Task: estimate the r2SCAN meta-GGA result for Co segregated at the Σ3 (111)[1-10] symmetric tilt grain boundary in fcc Cu (Γ = 1/0.66 atoms/nm²) (remark: not checked against measurements).
Answer: solute energy at the most stable free-surface site on either side of the fracture, relative to substitutional solution in bulk Cu (negative = segregates) 0.01 eV

Task: estimate the r2SCAN meta-GGA result for Pd at the Cu(111)/3C-SiC(111) coincidence interface with Si-terminated SiC (solute coverage 1 atom per 0.72 nm², 13:9 coincidence cell, 13.9° rotation, SiC strained -1.4% and -1.4%) (remark: not checked against measurements; an idealized interface, with no sites tried inside the SiC; the conductor would break within itself first).
Answer: ΔE_seg^s, bulk Cu substitutional site → Cu fracture surface (negative if segregation is favored) -0.18 eV

Q: What does r2SCAN meta-GGA give for Bi segregant at the Ta-terminated Cu(111)/WC-type TaN(0001) coincidence interface (solute coverage 1 atom per 0.66 nm², 4:3 coincidence cell, 30° rotation, TaN strained -0.6% and -0.6%) (remark: not checked against measurements; an idealized interface, with no sites tried inside the TaN; the host has moments that may be an artifact; the conductor would break within itself first)?
A: The E_seg,FS (solute, bulk Cu substitutional site to TaN fracture surface, negative if bound) is -3.95 eV.

Q: What does r2SCAN meta-GGA give for Co at the coincidence boundary between Cu (111) and Ti (0001) (1 solute per 0.66 nm², 4:3 surface unit cell match, twist angle 30°, Ti strain -0.6% and -0.6%) (remark: not checked against measurements; an idealized interface, with no sites tried inside the Ti; the conductor would break within itself first)?
A: The ΔE_seg^s, bulk Cu substitutional site → Cu fracture surface (negative if segregation is favored) is 0.01 eV.

Q: What does r2SCAN meta-GGA give for silver at the coincidence-lattice interface of copper (111) with the titanium-terminated (111) face of TiN (solute coverage 1 atom per 0.66 nm², 4:3 coincidence cell, 30° rotation, TiN strained -2.4% and -2.4%) (remark: not checked against measurements; an idealized interface, with no sites tried inside the TiN; the conductor would break within itself first)?
A: The ΔE_seg^s, bulk Cu substitutional site → Cu fracture surface (negative if segregation is favored) is -0.58 eV.

Q: What does r2SCAN meta-GGA give for Mn at the coincidence-site-lattice interface Cu(111)/bcc Ta(110) (1 solute per 0.78 nm², 14:10 surface unit cell match, twist angle 10.2°, Ta strain 3.1% and -2.7%) (remark: not checked against measurements; an idealized interface, with no sites tried inside the Ta; the conductor would break within itself first)?
A: The surface segregation energy of the solute at the Ta fracture surface relative to a substitutional site in bulk Cu (negative = favorable) is 0.07 eV.

Q: What does r2SCAN+rVV10 give for S at the coincidence interface of Cu(111) with two sheets of graphene (one solute atom in 0.66 nm², cells matched 12:13 at the surfaces, in-plane twist 16.1°, graphene strains -1.5% and -1.5%) (remark: not checked against measurements; an idealized interface, with no sites tried inside the graphene)?
A: The free-surface segregation energy from a substitutional site in bulk Cu (negative if bound) (solute on the graphene fracture surface) is 2.03 eV.

Task: estimate the r2SCAN meta-GGA result for Mg at the Cu/β-Si3N4 coincidence phase boundary, (111) plane of Cu against (0001) plane of β-Si3N4 (solute coverage 1 atom per 0.50 nm², 9:1 coincidence cell, 0° rotation, Si3N4 strained -0.3% and -0.3%) (remark: not checked against measurements; an idealized interface, with no sites tried inside the Si3N4; the conductor would break within itself first; the fracture surfaces are metastable; includes a transfer of charge that parted faces wouldn't have).
Answer: E_seg,FS (solute, bulk Cu substitutional site to Si3N4 fracture surface, negative if bound) -1.50 eV